Calculated properties

Mo(110) surface with a 1/2 ML (2×1) oxygen overlayer in threefold sites, N atom (in C8H21N2Si; bonded to 2 C and Si; one of 2 alike) of reacted SiH2(NEt2)2 (split into C8H21N2Si (on O) and H (on Mo)), surface coverage 0.55 nm⁻² by r2SCAN ΔSCF on r2SCAN+rVV10 geometries (remark: not checked against measurements; other products may be lower) => core-level N 1s binding-energy shift (relative to N bonded to 2 C and Si in gaseous SiH2(NEt2)2, after adding the adsorbate-free surface's work function) -0.34 eV, initial-state part of the N 1s shift (relative to N bonded to 2 C and Si in gaseous SiH2(NEt2)2, after adding the adsorbate-free surface's work function) 1.19 eV, final-state (screening) part of the N 1s shift (relative to N bonded to 2 C and Si in gaseous SiH2(NEt2)2, after adding the adsorbate-free surface's work function) -1.53 eV
Si(100)-(2×1) passivated with one Br per dimer atom (two per dimer), etch step (*Si)2(*SiBr)SiBr + Cl(g) → (*Si)2SiBrCl + *SiBr• (Cl• breaking the Si-Si dimer bond), in-plane supercell area: 1.18 nm2 by rev-vdW-DF2//r2SCAN+rVV10 (remark: r2SCAN+rVV10 missed its lab check on barriers; a barrierless path may exist; semilocal DFT tends to lower or remove radicals' barriers) => barrier height measured from the adsorbed state 0.30 eV, energy barrier of the back reaction from an intermediate 0.94 eV
monoclinic zirconia, Pt incorporated on the Zr sublattice (Pt_Zr), charge +1, spin 1/2, about C1 symmetry, nucleus: O with 1 Pt at 1.93 Å and 2 Zr at 2.34 to 2.38 Å, with the most spin by PBEsol on HSE06 geometries => isotropic hyperfine parameter a for ¹⁷O -17.6 MHz, A_dip(¹⁷O) (A∥ = A_iso + 2A_dip) -62.2 MHz, oxygen-17 quadrupole coupling constant (QCC) 7.54 MHz, spin density integrated over the atom's Voronoi cell 0.415 electrons
Zn₄SeS₃ in P4̄3m, As interstitial (Asᵢ), alloy with an ordered atomic arrangement by DD-RSH-CAM => shortest As–S bond length, q = +1 2.27 angstrom, shortest As–S bond length, q = 0 2.15 angstrom, shortest As–S bond length, q = -1 2.22 angstrom
zirconium substituting for molybdenum next to one hydrogen adatom in free-standing monolayer 2H-MoSe₂ by r2SCAN+rVV10 (remark: depends on the cell's size; the same atoms are lower as another defect; such values missed their lab check) => transition level ε(+1/0) measured from the VBM -0.26 eV, transition level ε(+1/0) measured down from the CBM 1.83 eV, (+1/0) charge transition level relative to the vacuum level -5.84 eV
monoclinic hafnium oxide, O vacancy defect complexed with Ca incorporated on the Hf sublattice (v_O–Ca_Hf), charge -1, spin 1/2, on the O site with 3 Hf at a mean 2.08 Å, about C1 symmetry, nucleus: O with 3 Hf at 2.06 to 2.11 Å, 2.11 Å from the atom with the most spin by HSE06 => isotropic hyperfine parameter a for ¹⁷O -6.43 MHz, A_dip(¹⁷O) (A∥ = A_iso + 2A_dip) -3.39 MHz, spin density integrated over the atom's Voronoi cell 0.054 electrons, s-orbital spin population in the atom's PAW sphere 0.001 electrons, Np↑ − Np↓ in the atom's PAW sphere 0.008 electrons
non-crystalline In-Ga oxide of metal composition In:Ga = 3:1, In atom (bonded to 6 O at 2.08 to 2.44 Å), melt-quench model no. 8, without defects by r2SCAN (remark: such values missed their lab check, which had only other elements; a learned potential made the glass) => C_Q (e²qQ/h) of ¹¹⁵In 174 MHz, quadrupole asymmetry parameter η 0.72
amorphous InGaZnO4, Zn atom (bonded to 4 O; 2.73 Å from the defect) at an O vacancy holding one H (charge -1; as H on metal; the missing O was bonded to 3 In and 1 Zn; nearest metals In at 1.7 Å, Zn at 1.7 Å, In at 2.1 Å, In at 2.5 Å and Ga at 3.6 Å) by HSE06 on r2SCAN geometries (remark: such values missed their lab check; a learned potential made the glass; it may ionize in a larger cell; metals trap two of the electrons, and in HSE06 such forms are almost never as stable as charge +1) => C_Q(⁶⁷Zn) 18.7 MHz
amorphous phase of In-Ga-Zn-O with 1:1:4 cation stoichiometry, O atom (bonded to 1 Ga and 2 Zn at 1.83 to 1.98 Å), melt-quench model no. 6, without defects by r2SCAN (remark: such values missed their lab check; a learned potential made the glass) => ¹⁷O quadrupole coupling constant (C_Q) 4.74 MHz, quadrupole asymmetry parameter η 0.15
interstitial H in amorphous In-Zn oxide (In:Zn = 1:2), mean over samples, Fermi level at the conduction band minimum, against ½H2 by HSE06 (remark: a learned potential made the glass; the activation energy is too high, to judge by measurements) => formation energy of the most stable site plus percolation barrier for migration, charge +1 -0.03 eV
reaction HfH(cyclo[CCHCHCHCH])CpCl* → HfH(cyclo[CCHCHCHCH])Cl* + (Cp)* on Hf/N-terminated HfN(100) by optB88-vdW//rev-vdW-DF2 (remark: the same calculation in rev-vdW-DF2 missed its lab check; the barrier may be far too high, as the path may not begin at the reactant's lowest pose; the saddle is mainly another motion than the bond's breaking) => Ea from the adsorbed reactant 0.83 eV
4H-silicon carbide, N interstitial complexed with S incorporated on the C sublattice (Nᵢ–S_C), 4H polytype, charge 0, spin 1/2, on the hexagonal site of C, about C1 symmetry, nucleus: Si with 3 C at 1.84 to 1.88 Å, 1 S at 2.14 Å and 1 Si at 2.63 Å, with the most spin by r2SCAN on HSE06 geometries (remark: this charge is never the stable one; the isotropic part lacks core polarization) => isotropic ²⁹Si hyperfine parameter A_iso -113 MHz, ²⁹Si anisotropic HFCC A_aniso (A∥ = A_iso + 2A_aniso) -29.4 MHz